First-principles data

- Nb5Ge3 (I4/mcm): DFT (r2SCAN) ρ 8.50 g/cm³, cohesive energy (E_coh) 6.02 eV/atom, electronic density of states at the Fermi level N(EF) 0.45 per eV per atom; vs lab value: density 8.55 g/cm³ (W5Si3 type, X-ray density)
- Ga3AsS3 (Cm): the RPA on the volume (on PBEsol's orbitals) RPA atomic volume 22.16 A^3/atom
- K2MnTe2 (Ibam): r2SCAN+rVV10 calculated minimum direct band gap 2.72 eV
- K4Ag5O10 (P2/m): DFT (r2SCAN) ρ 4.46 g/cm³, cohesive energy (E_coh) 3.06 eV/atom, electronic density of states at the Fermi level N(EF) 0.335 per eV per atom
- CsCuWSe4 (I-4): an optimally tuned hybrid (PBE-based, with a spin-orbit correction) calculated Eg^dir − Eg (optimally tuned hybrid) 0.35 eV
- PaAl3 (P6_3/mmc): DFT (r2SCAN) formation enthalpy -0.28 eV/atom
- BiIrS (P213): hybrid DFT (HSE06) calculated energy gap 1.32 eV
- LaTaO4 (lanthanum orthotantalate) (P2/c): DFT (r2SCAN) bulk modulus 146 GPa
- CoSe (I4/m): DFT (PBEsol) formation enthalpy -0.22 eV/atom; vs lab value: CoSe (P63/mmc): formation enthalpy -0.317 eV/atom (298 K)
- ZnGa2SiSb4 (P-42m): HSE06+D3 calculated energy gap 0.32 eV
- K3Nb(O2)4 (potassium tetraperoxoniobate(V)) (I-42m): DFT (r2SCAN) magnetic moment per atom 0.00 Bohr magnetons per atom
- V6BeSi (Pm-3): DFT (PBE) ρ 5.61 g/cm³, energy above the lowest-energy combination of other phases 63 meV/atom, cohesive energy (E_coh) 5.28 eV/atom